First-principles data

Crystal & Functional & Remark & Result \\
\hline
NO on S's site in free-standing monolayer 2H-MoS2 & r2SCAN+rVV10 & the same atoms are lower as another defect; not checked against measurements & formation energy when neutral (from N2 gas, O2 gas and α-S) 1.27 eV \\
O on N's site beside a vacancy of N in free-standing monolayer h-BN & r2SCAN+rVV10 & depends on the cell's size; a lower bound, as the guest's own compounds aren't counted; not checked against measurements & formation energy when neutral (B-rich, with O from O2 gas) 1.12 eV; formation energy when neutral (N-rich, with O from O2 gas) 6.50 eV \\
O-adatom defect on free-standing monolayer GeS in the puckered phase & rev-vdW-DF2 & the same atoms are lower as another defect; depends on the cell's size; not checked against measurements & formation energy when neutral (from O2 gas) -1.30 eV \\
substitutional Ni on the Hf site in freestanding 1T-HfS$_2$ monolayer & rev-vdW-DF2 & a lower bound, as the guest's own compounds aren't counted; not checked against measurements & formation energy when neutral (Hf-rich, with Ni from fcc Ni) 5.20 eV; formation energy when neutral (S-rich, with Ni from fcc Ni) 0.48 eV \\
Mn_Mo in free-standing monolayer 2H-MoTe$_2$ & rev-vdW-DF2 & its spin or shape changed in this method; not checked against measurements & formation energy when neutral (from α-Mn and bcc Mo) 1.05 eV \\
interstitial vanadium inside the layer in free-standing monolayer 2H-MoSe2 & r2SCAN+rVV10 & not checked against measurements & formation energy when neutral (from bcc V) 2.62 eV \\
substitutional Pd on the Pt site in freestanding 1T-PtS$_2$ monolayer & r2SCAN+rVV10 & not checked against measurements & formation energy when neutral (from fcc Pd and fcc Pt) 0.60 eV \\
substitutional Re at the W site in a freestanding 2H-WSe$_2$ monolayer under a tensile biaxial strain of 2% & rev-vdW-DF2 & not checked against measurements & formation energy when neutral (from hcp Re and bcc W) 1.48 eV \\
substitutional H on the S site in freestanding GaS monolayer & r2SCAN+rVV10 & a lower bound, as the guest's own compounds aren't counted; not checked against measurements & formation energy when neutral (Ga-rich, with H from H2 gas) 1.93 eV; formation energy when neutral (S-rich, with H from H2 gas) 3.40 eV \\
Ga-for-Ge substitution in suspended single-layer GeSe with puckered (phosphorene-like) structure & r2SCAN+rVV10 & a lower bound, as the guest's own compounds aren't counted; not checked against measurements & formation energy when neutral (Ge-rich, with Ga from solid Ga) 0.02 eV; formation energy when neutral (Se-rich, with Ga from solid Ga) -0.15 eV \\
OH on Se's site in free-standing monolayer PdSe2 (pentagonal) & r2SCAN+rVV10 & a lower bound, as the guest's own compounds aren't counted; not checked against measurements & formation energy when neutral (Se-rich, with O from O2 gas and H from H2 gas) -0.48 eV; formation energy when neutral (Pd-rich, with O from O2 gas and H from H2 gas) -0.74 eV \\
one Se adatom on the S-terminated face of free-standing Janus MoSSe monolayer (2H phase) & rev-vdW-DF2 & not checked against measurements & formation energy when neutral (from solid Se) 1.17 eV \\
substitutional Cd on the In site in freestanding InSe monolayer & DFT-HSE06 & a lower bound, as the guest's own compounds aren't counted; not checked against measurements & formation energy when neutral (In-rich, with Cd from hcp Cd) 1.01 eV; formation energy when neutral (Se-rich, with Cd from hcp Cd) -0.28 eV \\
Cl on Te's site in free-standing monolayer 2H-WTe2 & rev-vdW-DF2 & depends on the cell's size; a carrier spreads over the cell; not checked against measurements & formation energy when neutral (from Cl2 gas and solid Te) 0.26 eV \\
Ir on Pd's site in free-standing monolayer PdS2 (pentagonal) & r2SCAN+rVV10 & not checked against measurements & formation energy when neutral (from fcc Ir and fcc Pd) 1.07 eV \\
N on W's site in free-standing monolayer WSi2N4 & rev-vdW-DF2 & not checked against measurements & formation energy when neutral (from N2 gas and bcc W) 9.63 eV \\